Computed values

With r²SCAN+rVV10, we obtain for the reaction 1/2 F2(g) → F(surface) on initially bare Cu(110), after adsorbing 1.4 F per nm² (0.72 nm² cell) (remark: this method missed its lab check) an avg. reaction energy, zero to current coverage of -3.47 eV.
With RPBE//r²SCAN+rVV10, we obtain for the reaction O(surface) + F2(g) → 2 F(surface) + 1/2 O2(g) on initially bare amorphous HfO2, after replacing 0.8 O per nm² by 2 F each (1.20 nm² cell) (remark: not checked against measurements; one patch of a glass that a learned potential made) an avg. reaction energy, zero to current coverage of -5.44 eV.